First-principles data

DFT-PBEsol predicts that the (010) surface of FeCoB2 (Pmc21) (11.7 Å film) has a mean density of states in a window of roughly ±0.2 eV centred on E_F of 0.726 states/eV per atom, a DOS spin polarization near E_F of -39.69 % and a largest atomic spin magnetic moment of 2.000 μB.

DFT-r2SCAN predicts that the (10-10) surface of hcp Ni (P63/mmc) (12.9 Å film) has a mean density of states in a window of roughly ±0.2 eV centred on E_F of 1.502 states/eV per atom, a DOS spin polarization near E_F of -79.84 % and a largest atomic spin magnetic moment of 0.927 μB.

DFT-PBEsol gives the FeB-type SiTi (100) surface (Pnma, no. 62) (12.8 Å thick layer) a mean density of states in a window of roughly ±0.2 eV centred on E_F of 0.519 states/eV per atom.

optB88-vdW predicts that the (110) surface of V2W3 (C2/m) (12.3 Å film) has a mean density of states in a window of roughly ±0.2 eV centred on E_F of 0.814 states/eV per atom.

DFT-PBEsol predicts that the T′-phase CuLa2O4 (100) surface (4.0 Å thick layer) has a mean density of states in a window of roughly ±0.2 eV centred on E_F of 0.222 states/eV per atom.

DFT-PBE gives the (10-11) surface of heazlewoodite (Ni3S2) (4.1 Å thick layer) a mean density of states in a window of roughly ±0.2 eV centred on E_F of 0.787 states/eV per atom.

AM05 predicts that the NiW (110) surface (P4/mmm, no. 123) (3.7 Å thick layer) has a mean density of states in a window of roughly ±0.2 eV centred on E_F of 1.299 states/eV per atom.

DFT-PBEsol predicts that K2PdF4 (I4/mmm) has a mean density of states in a window of roughly ±0.2 eV centred on E_F of 0.222 states/eV per atom.

DFT (LDA) predicts that the Co2NiSi6 (110) surface (Immm, no. 71) (9.2 Å thick layer) (remark: doubtful) has a mean density of states in a window of roughly ±0.2 eV centred on E_F of 0.359 states/eV per atom.

DFT-PBEsol predicts that the bcc K (001) surface (13.0 Å thick layer) has a mean density of states in a window of roughly ±0.2 eV centred on E_F of 0.819 states/eV per atom.

BLYP gives ordered In0.5Ga0.5Te (R-3m, no. 166) a mean density of states in a window of roughly ±0.2 eV centred on E_F of 0.430 states/eV per atom and a mean magnitude of the group velocity on the Fermi surface of 8.955 10⁵ m/s.

revPBE gives the NiPtSi2 (110) surface (P4mm, no. 99) (9.2 Å thick layer) a mean density of states in a window of roughly ±0.2 eV centred on E_F of 0.228 states/eV per atom.